Rb2K2Mg4BiSb3 [I4mm] was studied in r²SCAN+rVV10 (remark: doubtful: it includes the strain energy of another functional's geometry), where its energy of formation equals -0.69 eV per atom.
Within PBEsol, Ti4TaV3N4 [I4mm] is found to have an energy of formation of -1.30 eV per atom.
Ag6InSb [I4/mmm] was studied in PBEsol, where its energy of formation equals 0.02 eV per atom.
Within r2SCAN, Mg3Cd4ZnO8 [Pmm2] is found to have an energy of formation of -1.86 eV per atom.
Within r²SCAN+D3(BJ), Nb2Al3Pt3 [Pmmn] is found to have an energy of formation of -0.62 eV per atom.
Mg3Pd5AuZn3 [Imm2] was studied in PBEsol, where its energy of formation equals -0.61 eV per atom.
Mg3SiGe [Pmc21] was studied in AM05 (remark: doubtful: it includes the strain energy of another functional's geometry), where its energy of formation equals -0.11 eV per atom.
Within MS1, Fe5S4 [I4/m] (remark: doubtful: it includes the strain energy of another functional's geometry) is found to have an energy of formation of -0.19 eV per atom.